B2GP-PLYP-D3(BJ)//ωB97X-D3(BJ) run on gaseous MoOCl(OEt), name: chloro(ethoxo)oxomolybdenum (remark: not checked against measurements) finished: ionisation energy (vertical) = 8.21 eV, ionization energy (adiabatic) = 7.83 eV, VEA = 1.30 eV, adiabatic electron affinity = 1.47 eV, VDE (anion) = 1.59 eV
ωB97X-D3(BJ) run on gas-phase silylation Al(CH3CH(CH3)O)(CH3)2 + SiH4 → Al(CH3CH(CH3)O)(SiH3)(CH3) + CH4 finished: 298 K reaction entropy at 1 bar = -13.4 J/(mol K), ZPE correction to ΔH_rxn = 7.6 kJ/mol
PBEsol ΔSCF on HSE06 geometries run on SiO₂ film on the Si(001) substrate in model 2, Si atom (bonded to 1 H at 1.49 Å, 1 O at 1.63 Å and 2 Si at 2.29 to 2.31 Å; bonded to the added H; 2.3 Å into the Si from the interface) at an O vacancy with added H (charge -1; 1.1 Å into the Si from the interface) in a stack (remark: atoms' shifts narrowly missed their lab check; one small model of the interface; the passivant doesn't stay bonded at the defect; the frozen core made Si's shifts 12% too large in test molecules) finished: XPS binding-energy shift of Si 2p from the same atom's defect-free value = -0.71 eV, ΔE_B^initial(Si 2p) vs. the same atom without the defect = -1.02 eV, ΔE_B^final(Si 2p), screening term only, vs. the same atom without the defect = 0.31 eV
RPBE run on pseudomorphic Mo on Pd(100) (remark: the same calculation in r2SCAN+rVV10 missed its lab check on wetting; the slab's magnetism may be an artefact) finished: ΔE_f (ML 3) per atom vs. unstrained bulk metal = 0.50 eV